We ran HISS on nitrogen on the oxygen site near the interface of SiO2 on polar-face GaN (2.6 Å into amorphous SiO2 from interface 2 (N face, (000-1), of GaN), site bonded to 2 Si) (remark: one site in one model; includes a wider rearrangement of the stack; not converged with the cell's size; the same calculation in HSE06 missed its lab check) and found that its transition level above valence band of GaN (+3/+2) is 0.51 eV and its transition level above valence band of GaN (+2/+1) is 1.07 eV.